Nb2WMo (P2/m) by PET-OMat-S (machine-learned potential) (remark: without LO-TO splitting) => highest optical phonon frequency at Γ 260 cm-1
HfZrSi2O8 (I-4m2), +3% [001] uniaxial strain by GGA-PBE => cell parameter a 6.598 Å, c lattice constant 6.197 Å, density 5.587 g/cm³, average distance from each atom to its closest neighbor 1.727 Å, shortest Hf nearest-neighbour distance 2.122 Å, longest Hf–neighbour distance in the first coordination sphere 2.330 Å
B1 NaH by rev-vdW-DF2 => K_0 23 GPa [lab value: bulk modulus = 19 GPa (NaCl)]
BaSrTi2O6 (Amm2), -3% biaxial strain parallel to (001) by GGA-PBE => calculated band gap 1.9 eV [lab value: Ba0.5Sr0.5TiO3 (alloy, Pm-3m): optical gap = 3.2 eV (film, spin-coated at 8000 rpm on Si, annealed at 850 C, Tauc plot from reflectance)]